DFT results

| crystal | symmetry | case | functional | remark | result |
|---|---|---|---|---|---|
| InSnCu4 | F-43m | - | vdW-DF2 | - | DOS near EF (about ±0.2 eV) 0.224 states/eV per atom |
| Nb6SbAl | Pm-3 | using the Nb6WAl cell parameters | r²SCAN+D3(BJ)+SOC | - | DOS near EF (about ±0.2 eV) 1.232 states/eV per atom |
| Ni2Ag3 | R-3m | - | HSE06 | - | DOS near EF (about ±0.2 eV) 0.232 states/eV per atom; degree of spin polarisation around EF -3.94 % |
| SrHg2Al2 | I4/mmm | - | MS-PBEl | - | DOS near EF (about ±0.2 eV) 0.339 states/eV per atom |
| Nb2Pt | I4/mcm | pressurized to 3 GPa | r2SCAN | - | DOS near EF (about ±0.2 eV) 0.864 states/eV per atom |
| ZrHf2Se4Te2 | P3m1 | using the ZrPt2Se4Te2 cell parameters | rVV10 | - | DOS near EF (about ±0.2 eV) 0.213 states/eV per atom |
| VNbCN | P4/nmm | - | r2SCAN | - | DOS near EF (about ±0.2 eV) 0.593 states/eV per atom |
| HfSn2Te6 | P-3m1 | ε_biax = -1% in the (0001) plane | r²SCAN+SOC | - | DOS near EF (about ±0.2 eV) 0.248 states/eV per atom |
| Au3In | Pm-3m | - | M06-SX | - | DOS near EF (about ±0.2 eV) 0.237 states/eV per atom; average vF 16.00 10⁵ m/s |
| LaAgSn | F-43m | - | MS2 | - | DOS near EF (about ±0.2 eV) 0.102 states/eV per atom |
| VMoSi4 | C2/m | - | vdW-DF-C09 | - | DOS near EF (about ±0.2 eV) 0.351 states/eV per atom |
| HfNb2Pt | P4_2/mmc | - | LDA | - | DOS near EF (about ±0.2 eV) 0.716 states/eV per atom |
| MgAu5 | P-62m | - | vdW-DF3-opt1 | - | DOS near EF (about ±0.2 eV) 0.276 states/eV per atom |
| Mo2Si | P-62m | - | PBEsol | - | DOS near EF (about ±0.2 eV) 0.603 states/eV per atom |
| Nb4AuC2S | P-6m2 | - | r2SCAN | - | DOS near EF (about ±0.2 eV) 0.355 states/eV per atom |
| beta1-Cu3Al | - | uniaxially strained by +2% along [001], zero transverse strain | PBEsol | - | DOS near EF (about ±0.2 eV) 0.269 states/eV per atom; average vF 11.72 10⁵ m/s; E_strain 2.863 meV per atom; σ_uniaxial (tensile > 0) 3.330 GPa |
| Zr2Te | P6_3/mmc | using the Zr2Se cell parameters | optPBE-vdW | - | DOS near EF (about ±0.2 eV) 0.419 states/eV per atom |
| Ba3La | Pm-3m | - | BEEF-vdW | doubtful | DOS near EF (about ±0.2 eV) 2.004 states/eV per atom |
| Ba2Pb2As2O | I4/mmm | using the Ba2Ca2As2O cell parameters | LDA | - | DOS near EF (about ±0.2 eV) 0.124 states/eV per atom |
| TiNb5 | Cmmm | pressurized to 7.5 GPa | r²SCAN+SOC | - | DOS near EF (about ±0.2 eV) 1.415 states/eV per atom |
| HfZr4 | Immm | - | r²SCAN+SOC | - | DOS near EF (about ±0.2 eV) 0.813 states/eV per atom |
| PtNi2Al3 | P4/mmm | - | HSE06 | - | DOS near EF (about ±0.2 eV) 0.301 states/eV per atom |
| VPd2 | Immm | -1.6% strain applied along the [001] axis | AM05 | - | DOS near EF (about ±0.2 eV) 0.817 states/eV per atom; average vF 4.085 10⁵ m/s; E_strain 2.644 meV per atom; σ_uniaxial (tensile > 0) -3.851 GPa |
| LiZrSe2 | P-3m1 | uniaxially strained by +1.5% along [0001], zero transverse strain | HSEsol | - | DOS near EF (about ±0.2 eV) 0.345 states/eV per atom; average vF 6.053 10⁵ m/s; E_strain 1.341 meV per atom; σ_uniaxial (tensile > 0) 1.407 GPa |
| CuAl2Se4 | I-42m | - | r²SCAN+D3(BJ) | - | DOS near EF (about ±0.2 eV) 0.572 states/eV per atom |
| Ta2ZrWC2 | P3m1 | - | PBEsol | - | DOS near EF (about ±0.2 eV) 0.298 states/eV per atom; polycrystalline shear modulus in the Voigt-Reuss-Hill approximation 129.3 GPa; isotropic Young's modulus in the Voigt–Reuss–Hill (VRH) scheme 330.4 GPa; elastic tensor component C11 477.6 GPa; elastic tensor component C12 116.4 GPa; elastic tensor component C13 140.8 GPa |
| LaCoAl5 | P4/mmm | pressurized to 6 GPa | PBEsol | - | DOS near EF (about ±0.2 eV) 0.264 states/eV per atom |
| MnAg2AuS4 | I-42m | +0.5% biaxial strain in the (001) plane | r²SCAN+rVV10 | - | DOS near EF (about ±0.2 eV) 0.475 states/eV per atom; degree of spin polarisation around EF 50.65 %; largest local magnetic moment (spin contribution) 3.002 μ_B; E_strain 0.075 meV per atom; mean in-plane normal stress in the tension-positive convention 0.113 GPa |
| Si2CGe | P-4m2 | pressurized to 10 GPa | PBEsol | - | DOS near EF (about ±0.2 eV) 0.226 states/eV per atom; average vF 5.965 10⁵ m/s; polarization-averaged intraband plasma energy 4.206 eV; Drude ħω_p (ab-plane component) 4.689 eV; intraband plasma frequency ωp (E ∥ c) 3.017 eV; (ρλ)_avg over directions 18.91 10⁻¹⁶ Ω m² |
| Co4Ga3Ge | P4/mmm | +1% uniaxial strain along [110], other dimensions held | HSE06 | - | DOS near EF (about ±0.2 eV) 0.329 states/eV per atom; degree of spin polarisation around EF -19.96 %; largest local magnetic moment (spin contribution) 1.110 μ_B |
| CuTl2PSe2 | I-4m2 | - | vdW-DF2 | - | DOS near EF (about ±0.2 eV) 0.258 states/eV per atom |
| Cu3Sn2S2 | R-3m | using the Pd3Sn2S2 cell parameters | HSE06 | doubtful | DOS near EF (about ±0.2 eV) 0.402 states/eV per atom |